Formula & System & Theory & Remark & Net spin moment (charge state +1) [μB] & Length of the O atom's shortest bond, to Si (charge state +1) [Å] & Intrinsic atomic orbital (IAO) charge of the O atom (charge state +1) [e] \\
\hline
Si dangling bond with N_3 back-bonding and an added O, near the Si₃N₄/GaN interface on the polar faces & 1.0 Å into amorphous Si₃N₄ from interface 2 (N face, (0001̄), of GaN) & hybrid DFT (HSE06) & one site in one model; the passivant also bonds to other atoms; its rebonding leaves an atom further out short of a bond & 0.00 & 1.687 & -0.89 \\